Calculated properties

Li3 Lu3 Pb2 Te8 [P2/m] was studied in r²SCAN+rVV10, where its G equals 22 GPa and its elastic modulus equals 56 GPa.
Pt1 Te1 [R-3m] was studied in r²SCAN+D4, where its G equals 28 GPa and its elastic modulus equals 73 GPa.